AgGaAl2 (C2/c)
functional: DFT-r2SCAN
dNN(Ag–Al): 2.76 angstrom
dNN(Ga–Al): 2.77 angstrom

V₂Ag₃Sb₄ (P6₃/mmc, no. 194)
functional: DFT-r2SCAN
dNN(V–Sb): 2.74 angstrom
dNN(Ag–Ag): 2.80 angstrom

Nb₃V₈Ru (R3m, no. 160)
functional: DFT-r2SCAN
dNN(V–V): 2.45 angstrom
dNN(Nb–V): 2.88 angstrom
dNN(V–Ru): 2.89 angstrom

AgCoSe2 (P21/m)
functional: DFT-r2SCAN
dNN(Co–Se): 2.37 angstrom
dNN(Ag–Se): 2.51 angstrom

NiCu (P6̄m2, no. 187)
functional: DFT-r2SCAN
dNN(Cu–Cu): 2.47 angstrom
dNN(Ni–Ni): 2.47 angstrom

Mg₅Au₄Zn₄ (I4/m, no. 87)
functional: DFT-r2SCAN
dNN(Au–Zn): 2.62 angstrom
dNN(Mg–Au): 2.68 angstrom

KPI₃ (P1̄, no. 2)
functional: r²SCAN+rVV10
dNN(P–P): 2.22 angstrom
dNN(P–I): 2.49 angstrom
dNN(K–I): 3.44 angstrom

SrInPuCl6 (P-31c)
functional: r²SCAN+U
dNN(Pu–Cl): 2.74 angstrom
dNN(Sr–Cl): 2.90 angstrom
dNN(In–Cl): 3.21 angstrom

C₈H₂₂I₄N₂Pb (P2₁/c, no. 14)
functional: r²SCAN+rVV10
dNN(N–H): 1.03 angstrom
dNN(H–C): 1.09 angstrom
dNN(H–I): 2.56 angstrom
dNN(Pb–I): 3.19 angstrom

Sr₃InAlSn₂ (Imm2, no. 44)
functional: DFT-r2SCAN
dNN(In–Al): 2.62 angstrom
dNN(Al–Sn): 2.73 angstrom
dNN(In–Sn): 2.85 angstrom
dNN(Sr–Al): 3.43 angstrom
dNN(Sr–Sn): 3.46 angstrom
dNN(Sr–In): 3.51 angstrom

Sr₆PS₄ (Cmcm, no. 63)
functional: r²SCAN+rVV10
dNN(Sr–S): 2.95 angstrom
dNN(Sr–P): 3.08 angstrom

Tm₃Ru₄Ge₁₃ (Pm3̄n, no. 223)
functional: DFT-r2SCAN
dNN(Ru–Ge): 2.46 angstrom
dNN(Ge–Ge): 2.61 angstrom
dNN(Tm–Ge): 3.15 angstrom